ceria (CeO₂) (#225), Au substituting for Ce
functional: HSE06 hybrid DFT
remark: a lower state may be missing; a further charge may be stable
lower limit of the stable charge states: -3 e